Simulation summary

With GGA-PBEsol, we obtain for substitutional Cl on the Se site in rhombohedral Zn7S4Se3 (space group R3) (1 of 6 replaced) a calculated largest eigenvalue gap in the neighborhood of the Fermi level of 1.587 eV and a calculated energy separation between the highest filled and lowest empty states of 0.000 eV. In the lab, undoped GaSb (zincblende, F-43m) shows a band gap of 0.73 eV (300 K). With r²SCAN, we obtain for Zr substituting for Ga in zinc-blende GaSb (space group F-43m) (1 in 16) a calculated largest eigenvalue gap in the neighborhood of the Fermi level of 0.515 eV and a calculated energy separation between the highest filled and lowest empty states of 0.000 eV.